Relaxed structures from a DFT study of N on O's site near the interface of amorphous HfO2 on amorphous In3GaZn2O8

They can include metastable forms and reference structures, such as a clean host or a free molecule. Learned potentials proposed many of the starting structures, and made any amorphous part.

A periodic cell (Ga20Hf80In60NO319Zn40, charge +2, net moment 1 μB), relaxed in HSE06:
520
Lattice="11 11 0 -11 11 0 0 0 26.6804" pbc="T T T"
O 4.339 5.821 0.327
In 1.71 9.274 0.28
O 4.321 16.767 0.316
In 1.719 20.248 0.267
O -5.941 11.016 0.516
O 5.052 11.04 0.546
O -7.521 8.287 0.707
O 3.471 8.313 0.729
Ga 0.825 4.088 0.751
Ga 0.835 15.088 0.758
O -0.497 5.406 0.919
O -0.499 16.396 0.887
In -1.363 1.839 0.962
In -1.355 12.823 0.971
O 0.398 7.806 1.126
Zn -5.928 12.872 1.108
Zn 5.071 12.915 1.097
O 0.416 18.782 1.11
O -3.977 5.314 1.437
Zn -4.096 7.406 1.426
Zn 6.907 7.423 1.421
O -3.978 16.331 1.416
O -3.573 9.675 1.472
O 7.434 9.667 1.464
O -2.145 7.365 1.579
O -2.134 18.364 1.568
In -1.377 9.4 1.806
In -1.391 20.408 1.795
O 0.606 2.598 1.913
O 1.942 5.08 1.95
O 0.713 10.222 1.928
In -9.1 11.944 1.938
O 0.593 13.606 1.909
O 0.693 21.216 1.891
In -6.152 9.522 1.962
In 4.84 9.535 1.98
In 1.892 11.958 1.982
O 1.932 16.063 1.989
In 3.665 6.541 2.117
In 3.659 17.519 2.101
Zn -3.779 11.406 2.322
Zn 7.214 11.419 2.279
In -2.11 16.276 2.323
In -2.103 5.269 2.35
Ga 0.731 6.471 2.401
O -7.436 13.146 2.433
O 3.558 13.178 2.413
Zn -5.062 15.127 2.413
Ga 0.736 17.469 2.4
O -1.758 11.407 2.486
O 9.23 11.418 2.491
O -4.549 13.282 2.505
O 6.428 13.285 2.537
Zn 5.959 15.14 2.485
O -5.63 7.628 2.749
O -1.832 3.203 2.755
O 5.382 7.64 2.764
O -1.836 14.218 2.758
O -7.89 10.41 2.915
O 3.116 10.425 2.964
Zn 3.026 3.824 3.241
O 2.122 7.359 3.271
Zn 3.024 14.819 3.302
O 2.119 18.369 3.26
O 4.612 5.038 3.427
O 4.598 16.042 3.449
O -5.239 10.708 3.55
O 5.792 10.707 3.548
O -0.498 16.939 3.642
O -0.51 5.982 3.653
In 1.549 9.246 3.736
In 1.524 20.26 3.689
Zn 4.268 11.89 3.8
O -0.724 9.108 3.903
Zn -6.801 11.843 3.861
O -0.75 20.086 3.878
In 0.011 3.321 3.988
Zn -3.228 13.43 3.962
Zn 7.783 13.416 3.98
In -0.012 14.41 3.981
O -3.115 5.614 4.227
O -3.097 16.621 4.228
O 0.67 1.25 4.3
O 0.652 12.32 4.285
In -1.046 11.128 4.53
In 9.935 11.107 4.528
O 1.852 3.984 4.73
In -5.249 6.586 4.653
In 5.779 6.561 4.652
In -1.773 7.39 4.657
In -1.769 18.372 4.658
O -3.73 8.092 4.842
O 1.847 14.953 4.801
O 7.276 8.083 4.88
O -2.984 11.668 4.933
O 8.006 11.659 4.974
In -4.377 9.929 5.31
In 6.646 9.927 5.328
O 3.48 12.39 5.435
O -7.527 12.296 5.532
O -1.221 3.616 5.604
O -1.199 14.68 5.638
O 3.856 6.865 5.713
O -9.167 9.313 5.736
O -3.925 14.065 5.676
O 7.053 14.075 5.682
O 3.813 17.902 5.664
Ga -2.928 4.635 5.828
O 1.864 9.157 5.793
Ga -2.914 15.636 5.84
In 2.615 5.213 6.202
In 1.532 12.28 6.208
In 2.598 16.265 6.234
O -4.697 5.508 6.331
O -6.266 9.688 6.315
O 4.726 9.732 6.273
In -9.473 12.056 6.253
O -4.686 16.468 6.329
O -1.123 7.909 6.545
Ga 3.412 8.435 6.533
Ga -7.665 8.464 6.503
O -0.278 11.026 6.521
O 10.631 10.991 6.528
O -1.104 18.883 6.539
Ga 4.255 11.445 6.808
Zn -5.499 14.54 6.829
Ga -6.743 11.373 6.944
Zn 5.501 14.589 6.863
Zn 0.305 9.14 6.958
In -3.375 12.399 6.953
In 7.6 12.407 6.978
Zn 0.305 20.13 6.97
O -3.528 10.331 7.171
O 7.385 10.343 7.246
O -2.182 5.267 7.412
O 0.994 5.429 7.428
O -5.427 12.537 7.417
O 5.548 12.568 7.404
O 3.84 4.203 7.472
O 3.825 15.24 7.494
O -2.216 16.286 7.456
O 1.002 16.512 7.475
In -0.462 3.887 7.622
In -0.439 14.975 7.659
O 2.736 11.375 7.812
O 0.842 2.197 7.912
Ga -1.895 7.004 7.901
O -8.282 11.245 7.92
O 0.856 13.283 7.923
Ga -1.871 18.026 7.93
O -1.929 2.279 8.076
Zn -4.67 6.049 8.144
O -1.9 13.264 8.058
Zn -4.552 16.963 8.158
O 2.78 19.079 8.22
O 3.069 8.151 8.362
In -0.657 11.535 8.547
In 10.293 11.541 8.563
O -3.483 7.527 8.711
O -3.483 18.515 8.721
O -4.634 15.007 8.788
O 6.348 15.082 8.786
O 0.565 9.696 8.863
O 0.439 20.724 8.862
Zn 1.458 17.693 8.983
Zn 1.227 6.359 9.071
In -3.941 9.642 9.05
In 7.008 9.577 9.118
O -0.664 6.971 9.265
O -0.63 17.995 9.293
In 2.672 9.983 9.378
Zn 5.4 12.263 9.411
Zn -8.876 12.886 9.362
Zn 2.113 13.031 9.387
In -8.413 9.736 9.511
O -5.999 10.309 9.489
Zn -5.559 12.244 9.453
In -6.644 15.35 9.51
In 4.333 15.438 9.534
O 4.951 10.338 9.623
In -2.975 3.365 9.749
O -1.894 9.976 9.693
O -3.676 12.144 9.684
O 7.262 12.28 9.723
In -2.947 14.292 9.725
O -0.938 4.223 9.776
O 5.292 6.311 9.812
O -5.727 6.392 9.819
O 8.995 10.013 9.761
O -0.948 15.2 9.777
O -7.005 13.38 9.901
O 3.997 13.437 9.893
O 2.678 5.476 10.174
Ga -0.442 8.726 10.235
O 2.668 16.613 10.227
Ga -0.539 19.759 10.249
In 3.588 7.349 10.31
O -0.588 1.18 10.506
O -0.514 12.139 10.5
O 1.313 7.714 10.67
O -8.713 11.387 10.747
O 2.349 11.456 10.745
O 1.288 18.979 10.691
Ga -1.2 5.862 10.814
Ga -1.216 16.867 10.768
In -3.977 7.033 10.953
In 6.926 6.936 11.084
O -4.336 9.042 11.098
O -2.986 16.187 11.14
In 3.784 18.123 11.124
O 1.68 2.926 11.194
O -2.989 5.242 11.162
O 6.549 8.955 11.155
In -2.419 11.516 11.201
In 8.494 11.604 11.229
O 1.659 13.934 11.179
O -1.811 7.623 11.33
O -1.904 18.601 11.348
Ga -5.859 10.038 11.446
O -7.451 9.082 11.498
In -0.356 3.009 11.579
O 3.496 8.965 11.561
Ga 5.082 10.007 11.606
In -0.372 13.982 11.568
O -2.451 13.64 11.72
O -2.455 2.71 11.763
Zn -10.289 11.333 11.818
Zn 0.797 11.327 11.866
In -7.459 12.831 11.929
In 3.595 12.893 11.936
O -0.051 9.573 12.021
In 2.109 4.749 12.12
O -5.604 11.767 12.074
O 4.062 15.034 12.103
In 2.048 15.749 12.082
O -0.112 16.197 12.14
O -0.223 20.636 12.056
O -0.083 5.177 12.169
O 5.394 11.788 12.232
O -6.931 14.943 12.254
O -5.568 6.718 12.525
In 1.5 8.21 12.724
O 5.678 6.48 12.787
In 1.287 19.254 12.755
Zn -2.904 4.203 12.92
Zn -2.916 15.177 12.866
O -2.863 10.609 12.98
O 8.03 10.721 12.992
In -1.902 19.813 13.047
In -1.737 8.719 13.093
O -0.158 1.471 13.151
O -0.165 12.463 13.153
O 2.597 17.543 13.15
Ga 5.004 16.067 13.254
O 2.409 6.399 13.446
Ga -6.025 15.937 13.445
O -5.75 9.814 13.606
O -8.31 11.983 13.638
O 2.624 11.975 13.566
O 5.167 9.767 13.672
O -4.581 13.351 13.773
O 6.422 15.063 13.779
O -0.335 18.439 13.842
O -0.198 7.471 13.868
Zn -5.079 8.017 13.944
N -4.525 14.647 13.871
O 1.257 14.89 13.914
O 1.267 3.852 13.977
Zn 5.866 7.949 14.034
Hf -4.481 11.334 14.049
O -3.213 7.771 14.102
Hf 6.351 11.338 14.201
O 7.752 8.066 14.319
Zn -7.585 10.269 14.266
Hf 0.005 16.534 14.335
O -1.753 4.655 14.41
Hf 0.097 5.565 14.387
Zn 3.366 10.341 14.372
O -1.77 15.591 14.369
O 2.207 19.704 14.596
Hf 1.193 1.97 14.697
O 2.262 8.733 14.684
Zn -1.189 11.748 14.739
Zn 9.75 11.747 14.671
Hf 1.203 13.012 14.679
O 4.347 16.287 14.988
O 5.238 12.892 15.081
O 4.408 5.26 15.192
Hf 3.131 17.968 15.315
Hf 3.1 6.959 15.421
O -10.568 10.908 15.371
O 0.508 10.968 15.421
O -2.895 11.376 15.388
O 8.057 11.426 15.392
Zn -2.655 6.709 15.543
Zn -2.537 17.851 15.526
O -0.601 2.444 15.649
O -6.107 7.974 15.621
O -0.559 13.48 15.647
O 4.881 7.923 15.732
Hf 5.85 14.879 15.746
O 1.51 16.857 15.809
O -6.204 13.35 15.904
O 1.529 5.782 15.967
O -5.169 10.857 16.114
O -7.924 10.534 16.207
O 5.846 10.721 16.192
O 2.464 13.386 16.23
Hf -5.194 14.984 16.15
O -3.791 16.474 16.23
O -0.952 16.944 16.234
O -4.01 5.44 16.347
O -0.948 5.966 16.269
O 3.12 10.724 16.324
Hf -1.757 3.892 16.407
O -8.733 13.213 16.398
O -3.508 13.797 16.4
O 7.5 13.794 16.392
Hf -1.77 14.905 16.415
Hf 1.376 9.744 16.699
Hf 1.284 20.699 16.655
Hf 4.351 12.23 16.835
O -3.376 7.95 17.032
Hf -6.81 11.922 17.037
O 7.614 7.846 17.145
Hf -5.187 8.95 17.121
Hf 5.788 8.92 17.22
O 2.445 18.802 17.248
O 2.451 7.826 17.298
Hf -3.24 11.934 17.296
Hf 7.783 11.903 17.314
O 4.708 14.365 17.316
O -0.218 8.315 17.398
O -0.247 19.268 17.385
O 0.092 15.122 17.617
Hf 0.649 17.4 17.619
O 0.013 4.08 17.668
Hf 0.623 6.449 17.691
O -1.562 10.703 17.688
O 9.469 10.66 17.684
Hf 1.83 3.307 17.95
Hf 1.974 14.31 17.907
O -2.431 4.643 18.223
O -5.35 15.409 18.178
O -2.426 15.663 18.241
Hf -3.911 17.055 18.203
O -1.777 2.035 18.304
Hf -3.936 6.037 18.316
Hf -1.979 8.822 18.337
O 5.937 12.248 18.331
O -1.779 13.084 18.265
O -5.724 7.485 18.385
O -6.556 10.027 18.449
O -9.693 10.698 18.443
O -5.044 12.298 18.398
Hf -1.98 19.802 18.385
O 5.333 7.312 18.482
O 4.498 9.831 18.543
O -3.822 10.022 18.49
O 7.213 9.999 18.52
O 1.27 10.681 18.493
O 2.142 5.162 18.741
O 3.353 12.915 18.679
O -7.552 13.097 18.686
O 2.16 16.176 18.705
O 0.878 13.137 19.129
O 0.916 2.085 19.209
Hf -0.54 11.579 19.246
Hf -0.535 0.549 19.256
O 5.911 15.864 19.283
Hf -7.415 8.186 19.367
Hf 5.239 14.019 19.429
Hf -0.982 14.684 19.448
Hf -1.066 3.675 19.475
O -0.344 5.905 19.526
O -2.686 7.205 19.481
Hf 3.624 8.127 19.452
O -0.326 16.924 19.496
O -2.717 18.157 19.506
Hf -5.737 13.932 19.581
O 1.518 7.719 19.783
O 1.504 18.766 19.762
O -1.006 9.489 20.006
Hf -5.095 10.665 20.016
Hf 5.875 10.691 20.032
O -0.988 20.491 20.02
Hf -8.501 11.73 20.09
Hf 2.478 11.702 20.09
O 6.823 13.505 20.506
O -4.093 13.723 20.525
Hf 1.515 16.804 20.621
O 3.619 17.598 20.612
O -1.183 1.93 20.742
Hf 1.502 5.777 20.66
O 3.639 6.526 20.688
O -8.269 9.772 20.731
O 4.507 12.036 20.722
O -6.428 12.1 20.712
O -1.175 12.964 20.719
O -2.287 15.554 20.744
O -2.339 4.551 20.751
O 2.706 9.735 20.751
O -5.947 9.035 20.852
O 5.048 9.029 20.936
O 0.445 3.998 21.027
O -10.333 11.203 21.006
O 0.622 11.203 21.015
O 0.468 15.02 21.028
Hf -1.723 6.387 21.144
O 4.294 14.706 21.132
Hf -1.698 17.383 21.127
Hf 0.693 9.096 21.201
O -6.619 14.779 21.179
Hf 0.724 20.098 21.211
O 7.321 10.65 21.358
O -3.68 10.69 21.365
O 2.289 12.948 21.716
O -8.664 12.968 21.707
O 0.089 7.001 21.897
O 0.109 18.012 21.885
Hf 7.452 14.52 22.03
Hf 0.329 2.167 22.081
O -2.977 7.654 22.092
Hf 0.308 13.17 22.097
Hf -3.461 14.632 22.136
O -2.914 18.647 22.128
Hf 4.385 16.518 22.191
Hf 4.353 5.566 22.348
O -4.605 5.244 22.391
O -4.613 16.323 22.361
O 2.261 16.673 22.509
O 2.219 5.642 22.559
Hf -7.083 9.156 22.595
Hf 3.873 9.199 22.622
Hf -2.789 9.564 22.661
Hf 8.223 9.572 22.667
Hf -6.824 13.175 22.695
Hf 4.14 13.179 22.65
O 1.946 8.589 22.833
O -0.781 9.42 22.804
O 1.984 19.588 22.816
O -0.762 20.442 22.8
O -2.158 5.398 23.088
O -6.765 11.058 23.102
O 4.195 11.083 23.14
O -2.199 16.331 23.094
O -6.187 7.394 23.242
O -2.131 2.653 23.296
O 4.763 7.44 23.304
O -4.78 13.412 23.259
O 6.177 13.38 23.269
O -2.056 13.633 23.314
O 4.029 15.083 23.607
O 0.611 0.7 23.719
O 4.024 4.051 23.673
O 0.597 11.702 23.735
O 0.415 3.264 23.814
Hf -3.75 6.624 23.804
Hf 1.323 6.898 23.84
O 0.452 14.279 23.827
Hf -3.736 17.649 23.824
Hf 1.354 17.889 23.816
O -2.375 10.939 24.245
O -3.721 8.688 24.256
O 7.279 8.697 24.256
O 8.623 10.952 24.252
Hf -1.294 4.235 24.554
O -7.784 12.822 24.558
O 3.215 12.876 24.576
Hf -1.25 15.22 24.581
Hf -0.487 10.266 24.701
Hf -3.443 12.714 24.693
Hf 7.524 12.734 24.697
Hf -0.482 21.276 24.696
O -7.234 9.213 24.826
O -0.077 5.93 24.921
O 3.724 9.255 24.87
O -4.858 11.231 24.939
O -0.077 16.944 24.884
O -5.247 5.823 25.002
O 5.737 5.833 24.977
O 2.809 6.331 25.034
O 6.137 11.218 24.952
O 2.813 17.324 25.024
O 0.599 19.531 25.234
Hf 1.169 1.922 25.262
O 0.589 8.526 25.252
Hf -6.866 11.121 25.268
Hf 4.13 11.165 25.29
Hf 1.177 12.913 25.278
O -2.961 3.535 25.507
O -2.599 6.288 25.487
O -2.975 14.545 25.469
O -2.592 17.307 25.485
Hf 3.843 4.375 25.642
Hf -6.512 7.4 25.598
Hf 4.473 7.443 25.605
Hf 3.85 15.335 25.581
Hf -3.707 9.912 26.085
Hf 7.301 9.918 26.078
O -0.145 0.598 26.195
O -0.405 3.141 26.207
O -1.707 9.171 26.22
O -0.143 11.572 26.209
O -0.412 14.119 26.208
O -1.692 20.176 26.213
O 2.162 3.524 26.281
Zn -4.251 4.713 26.314
O 2.153 14.546 26.274
Zn -4.247 15.724 26.292
Hf -0.986 7.13 26.374
O -5.745 14.229 26.444
O 5.279 14.18 26.359
Hf -0.965 18.139 26.359
O -4.948 8.309 26.547
O 6.055 8.318 26.537
O -8.613 11.299 26.505
O 2.382 11.335 26.525
O -3.037 11.985 26.628
O 7.952 11.981 26.644
